{"compound": "cubic ordered ScMg0.5Hg0.5", "space_group": "No. 225", "system": "(331) facet", "method": "r²SCAN", "E_surf [J/m²]": 1.22}
{"compound": "rhombohedral intermetallic PdAg6", "space_group": "No. 166", "system": "(10-11) facet", "method": "GGA-PBEsol", "vacuum work function [eV]": 4.38}
{"compound": "monoclinic Ba2 O11 P2 Se1 Zn2", "space_group": "No. 14", "method": "HSE", "calculated minimum direct band gap [eV]": 6.35}
{"compound": "cubic intermetallic ScMg3", "space_group": "No. 221", "method": "r²SCAN", "magnetic moment [μB/atom]": 0.00}
{"compound": "Zn2TeSe", "space_group": "R3m", "method": "r2SCAN+rVV10", "shear modulus G [GPa]": 27, "tensile modulus [GPa]": 70}
{"compound": "tetragonal La2Y2O (lanthanum yttrium oxide)", "space_group": "No. 123", "method": "r2SCAN+rVV10", "E_f [eV per atom]": -1.26}
{"compound": "tetragonal NaNi4As3 (sodium nickel arsenide)", "space_group": "No. 123", "system": "(102) facet", "method": "the study of adsorption in HSE06 (starting from r2SCAN's structures)", "Ead of H using HSE06 [eV]": 0.126, "E_ads of CO (HSE06) [eV]": -1.22, "HSE06-calculated ΔE_H* − ΔE_CO* [eV]": 1.34}
{"compound": "CaTi2SnO6", "space_group": "Amm2", "system": "(011) surface", "method": "r²SCAN", "E_surf [J/m²]": 0.95}